| formula | symmetry | system | functional | result |
|---|---|---|---|---|
| Ru2IrNiSi8 | R3m | at 20 GPa | r2SCAN+SOC | DOS near EF (about ±0.4 eV) 0.303 states/eV per atom |
| PdCu5Sn2 | Pm | +1% uniaxial strain along [100], other dimensions held | AM05 | DOS near EF (about ±0.2 eV) 0.307 states/eV per atom |
| SrSc2B2O7 | R32 | - | MACE-MPA-0+D3(BJ) (machine-learned potential) | E_form -3.1 eV/atom |
| monoclinic Na4NiO6V2 | C2/m, No. 12 | - | r2SCAN | largest local spin magnetic moment μ_spin 1.660 μB |